Cs2SnBr4I2 (space group I4/mmm) by PBEsol → arithmetic mean of the Voigt and Reuss shear moduli 5.63 GPa, aggregate Young's modulus Y (VRH) 14.43 GPa, elastic tensor component C11 18.63 GPa, elastic tensor component C12 5.47 GPa, elastic tensor component C13 9.00 GPa
Ti3Fe2Co (space group Cm) by MACE-MPA-0 (machine-learned potential) → arithmetic mean of the Voigt and Reuss shear moduli 57.67 GPa, aggregate Young's modulus Y (VRH) 153.7 GPa, Poisson's ratio (Voigt–Reuss–Hill average) 0.333, v_L (polycrystal) 5.986 km/s, speed of sound (shear waves, polycrystal) 2.997 km/s, θ_D^el 419.9 K
ordered SrSe0.25Te0.75 (space group Cmmm, #65) by LDA → arithmetic mean of the Voigt and Reuss shear moduli 25.99 GPa, aggregate Young's modulus Y (VRH) 65.11 GPa, Poisson's ratio (Voigt–Reuss–Hill average) 0.253, v_L (polycrystal) 3.933 km/s, speed of sound (shear waves, polycrystal) 2.263 km/s
Ag3GeS4 (space group Pmn2_1, #31) by PET-MAD-S 1.6 (machine-learned potential) → arithmetic mean of the Voigt and Reuss shear moduli 7.44 GPa, aggregate Young's modulus Y (VRH) 21.23 GPa, Poisson's ratio (Voigt–Reuss–Hill average) 0.427, v_L (polycrystal) 3.473 km/s, speed of sound (shear waves, polycrystal) 1.238 km/s, θ_D^el 148.5 K
Al2NiRh (space group Fm-3m, #225) by MACE-MPA-0 (machine-learned potential) → arithmetic mean of the Voigt and Reuss shear moduli 63.30 GPa, aggregate Young's modulus Y (VRH) 170.0 GPa, elastic tensor component C11 220.3 GPa, elastic tensor component C12 161.0 GPa, elastic tensor component C44 104.5 GPa, Poisson's ratio (Voigt–Reuss–Hill average) 0.343
In2AlP2Sb (space group P-3m1) by PET-OMat-S (machine-learned potential) → arithmetic mean of the Voigt and Reuss shear moduli 25.16 GPa, aggregate Young's modulus Y (VRH) 67.03 GPa, elastic tensor component C11 104.3 GPa, elastic tensor component C12 55.40 GPa, elastic tensor component C13 43.98 GPa, elastic tensor component C33 104.3 GPa
ReAg2F6 (space group P-3m1, #164) by SevenNet-0+D3(BJ) (machine-learned potential) (remark: doubtful: it relaxed to a cell whose proportions differ from the given one's by over 8%) → arithmetic mean of the Voigt and Reuss shear moduli 7.98 GPa, aggregate Young's modulus Y (VRH) 22.83 GPa, elastic tensor component C11 80.69 GPa, elastic tensor component C12 61.02 GPa, elastic tensor component C13 42.21 GPa, elastic tensor component C33 58.12 GPa
Zr3IrCoNiAl3 (space group P-6) by SevenNet-0 (machine-learned potential) → arithmetic mean of the Voigt and Reuss shear moduli 16.61 GPa, aggregate Young's modulus Y (VRH) 47.80 GPa, elastic tensor component C11 150.7 GPa, elastic tensor component C12 121.1 GPa, elastic tensor component C13 125.1 GPa, elastic tensor component C33 131.1 GPa